Simulation summary

amorphous MoO3 with 4.1 OH per nm² (a model of molybdenum's native oxide), reaction O-H* + Hf(NMe2)4 → O-Hf(NMe2)3* + HNMe2 (Hf(NMe2)4 = tetrakis(dimethylamido)hafnium) at a full inhibitor layer of bis(dimethylamino)dimethylsilane (bound by SiMe2(NMe2)2 + H* → SiC4H12N* + C2H7N; 2.0 per nm²), less one molecule per cell,, 1.46 nm² cell, gas at 10 Pa
functional: transition-state theory on r2SCAN+rVV10
remark: not checked against measurements; its electronic state is in doubt; one patch of a glass that a learned potential made; with estimated vibrations
Arrhenius activation energy of the gaseous product's desorption step, 250 °C: 1.03 eV
log10 of the attempt frequency for desorption of the volatile product in s⁻¹ at 250 °C: 18.8
base-10 logarithm of the product desorption rate constant in s⁻¹ at 250 °C: 8.9